[r²SCAN-D4//ωB97X-D3(BJ)] the gas-phase dissociation InMe2Cl → InMe2 + Cl (remark: not checked against measurements): bond dissociation energy at 0 K = 4.29 eV
[r²SCAN-D4//ωB97X-D3(BJ)] gas-phase dissociation SiCl3(OPh) → SiCl2(OPh) + Cl (remark: not checked against measurements): bond dissociation energy at 0 K = 4.67 eV